Calculated properties

r²SCAN predicts that Mo at the Σ3 (111)[1-10] symmetric tilt grain boundary (coherent twin) in fcc Rh (1.33 solute atoms per nm²) (remark: this method missed its lab check) has a segregation energy at the most stable site, relative to the most stable site in bulk Rh (negative = bound) of -0.06 eV. r²SCAN gives Ga diffusion along the coincidence interface of Rh(111) with Al-terminated α-Al2O3(0001) (matched at 3:1 surface cells, rotated by 30°, Al2O3 strained by -2.2% and -2.2%) (remark: this method missed its lab check; an idealized interface; the cell's two interfaces act on each other across the thin layer) a segregation energy from the Rh lattice interior, most stable bulk site as reference (negative = stable segregation) of -0.34 eV.